[r²SCAN] inverse perovskite InNTb3: unscreened plasma energy of free electrons = 3.28 eV, lowest plasmon = 0.73 eV, interband onset = 1.07 eV, width of clear window above plasmon = 0.34 eV, sunlight absorbed by an opaque piece = 51 %, daylight through a 10 nm film = 20 %
[r²SCAN] Al3Ga4MgSr2 (space group #115): unscreened plasma energy of free electrons = 4.23 eV, least unscreened plasma energy over polarisations = 2.07 eV, lowest plasmon = 12.72 eV, sunlight absorbed by an opaque piece = 41 %, daylight through a 10 nm film = 15 %, width of hyperbolic range = 0.04 eV
[r²SCAN] Ti5Nb5Ge6 (space group Amm2): unscreened plasma energy of free electrons = 2.39 eV, least unscreened plasma energy over polarisations = 1.69 eV, lowest plasmon = 19.52 eV, sunlight absorbed by an opaque piece = 45 %, daylight through a 10 nm film = 21 %, width of hyperbolic range = 0.00 eV
[r²SCAN] Ga5Mg6Zn (space group #65): unscreened plasma energy of free electrons = 8.86 eV, least unscreened plasma energy over polarisations = 8.43 eV, lowest plasmon = 13.05 eV, plasmonic quality −ε1/ε2 at 633 nm = 0.98, sunlight absorbed by an opaque piece = 17 %, daylight through a 10 nm film = 18 %
[r²SCAN] MgSc2 (space group #63): unscreened plasma energy of free electrons = 2.74 eV, least unscreened plasma energy over polarisations = 1.83 eV, lowest plasmon = 12.10 eV, plasmonic quality −ε1/ε2 at 633 nm = 0.31, sunlight absorbed by an opaque piece = 41 %, daylight through a 10 nm film = 27 %
[r²SCAN] ordered Hf0.5Ti0.5Pd (space group #123): unscreened plasma energy of free electrons = 4.59 eV, lowest plasmon = 8.87 eV, plasmonic quality −ε1/ε2 at 633 nm = 0.64, sunlight absorbed by an opaque piece = 37 %, daylight through a 10 nm film = 37 %, mean interband ε2 from 800 to 2500 nm = 44
[r²SCAN] Au2BaLaSn2 (space group #164): unscreened plasma energy of free electrons = 2.60 eV, least unscreened plasma energy over polarisations = 2.17 eV, lowest plasmon = 11.26 eV, plasmonic quality −ε1/ε2 at 633 nm = 0.25, sunlight absorbed by an opaque piece = 51 %, daylight through a 10 nm film = 42 %
[r²SCAN] Ag6GaZn (space group #2): unscreened plasma energy of free electrons = 6.97 eV, least unscreened plasma energy over polarisations = 6.09 eV, lowest plasmon = 7.40 eV, plasmonic quality −ε1/ε2 at 633 nm = 2.0, sunlight absorbed by an opaque piece = 19 %, daylight through a 10 nm film = 37 %
[r²SCAN] GaMnRh (space group #194): unscreened plasma energy of free electrons = 4.98 eV, least unscreened plasma energy over polarisations = 4.12 eV, lowest plasmon = 18.39 eV, plasmonic quality −ε1/ε2 at 633 nm = 0.27, sunlight absorbed by an opaque piece = 40 %, daylight through a 10 nm film = 30 %
[r²SCAN] Al2Nb2Ta (space group #127): unscreened plasma energy of free electrons = 3.57 eV, least unscreened plasma energy over polarisations = 2.61 eV, lowest plasmon = 18.90 eV, sunlight absorbed by an opaque piece = 47 %, daylight through a 10 nm film = 25 %, width of hyperbolic range = 0.00 eV
[r²SCAN] Ir3In7 (space group Im-3m): unscreened plasma energy of free electrons = 2.95 eV, lowest plasmon = 12.88 eV, sunlight absorbed by an opaque piece = 47 %, daylight through a 10 nm film = 37 %, mean interband ε2 from 800 to 2500 nm = 34
[r²SCAN] Cu4Pd3Sc2 (space group #12): unscreened plasma energy of free electrons = 4.17 eV, least unscreened plasma energy over polarisations = 4.02 eV, lowest plasmon = 10.45 eV, sunlight absorbed by an opaque piece = 45 %, daylight through a 10 nm film = 26 %, width of hyperbolic range = 0.00 eV